Computed values

1. tetragonal YTiZrIr$_{2}$ in I$\bar{4}$m2: DFT-HSE06 volume 20.5 Å³ per atom